First-principles data

aqueous [ScCl2(H2O)5]⁺, pentagonal bipyramidal, singlet | ωB97M-V/SMD//B3LYP-D4 with no outer waters | lowest Sc–Cl Wiberg bond index: 0.64 | greatest Wiberg index W(Sc–Cl): 0.79 | min. Sc–O(aqua) Wiberg bond order (WBO): 0.27 | Sc–H₂O Wiberg bond order (highest value): 0.34